According to MS1, a neutral missing O atom (site 1 of 5) in ErAgW₂O₈ (C2/m, no. 12) (24-atom host supercell) has a net spin moment of the cell of 6 μB and a largest spin moment on one atom of 2.893 μB.
According to OFR2, a neutral missing Zr atom (8-fold site) in Zr₃SiO₈ (I4̄2m, no. 121) (24-atom host supercell) has a net spin moment of the cell of 4 μB and a largest spin moment on one atom of 0.456 μB.
At the GGA-PBEsol level, substitutional Mn on the Cu site in Cu₃TaS₃Te (R3m, no. 160) (site fraction 1/12) shows a net spin moment of the cell of 4 μB and a largest spin moment on one atom of 3.367 μB.
According to r²SCAN, substitutional vanadium on the Sn site in Ag₂ZnSnS₄ (I4̄2m, no. 121) (site fraction 1/4) has a net spin moment of the cell of 1 μB and a largest spin moment on one atom of 1.079 μB.
At the DSH level, substitutional Sc on the Zr site in ZrSn₂O₆ (P3̄1m, no. 162) (site fraction 1/6) shows a net spin moment of the cell of 1 μB and a largest spin moment on one atom of 0.124 μB.
At the r2SCAN+rVV10 level, a neutral missing Mg atom in MgZn₂Te₃ (Cmc2₁, no. 36) (24-atom host supercell) (remark: doubtful: the moment doesn't fit the electron count, so bands are partly filled on this k-mesh) shows a net spin moment of the cell of 1.299 μB and a largest spin moment on one atom of 0.185 μB.
According to mBEEF, substitutional As on the O site (6-fold site) in Ba₃SrNb₂O₉ (P3̄m1, no. 164) (site fraction 1/18) (remark: doubtful) has a net spin moment of the cell of 0.376 μB and a largest spin moment on one atom of 0.134 μB.
At the SOGGA level, a neutral native Nb interstitial in AsNbO₄ (P1̄, no. 2) (36-atom host supercell) shows a net spin moment of the cell of 1 μB and a largest spin moment on one atom of 0.617 μB.
At the r2SCAN+rVV10 level, substitutional Li on the Sn site in 2H-SnS₂ (P3̄m1, no. 164) (site fraction 1/9) (remark: doubtful: the moment doesn't fit the electron count, so bands are partly filled on this k-mesh) shows a net spin moment of the cell of 1.592 μB and a largest spin moment on one atom of 0.211 μB.
At the GGA-PBEsol level, substitutional Mg on the Al site (site 3 of 4) in Ga₃Al₅N₈ (Pm, no. 6) (site fraction 1/10) (remark: doubtful: the moment doesn't fit the electron count, so bands are partly filled on this k-mesh) shows a net spin moment of the cell of 0.571 μB and a largest spin moment on one atom of 0.074 μB.
According to r²SCAN, substitutional Hg on the Ag site in NaAg₃TiTe₄ (P4̄3m, no. 215) (site fraction 1/12) has a net spin moment of the cell of 1 μB and a largest spin moment on one atom of 0.496 μB.
According to LDA, substitutional P on the O site (3-fold site) in Pb₃O₄ (Pbam, no. 55) (site fraction 1/16) (remark: doubtful) has a net spin moment of the cell of 0.375 μB and a largest spin moment on one atom of 0.171 μB.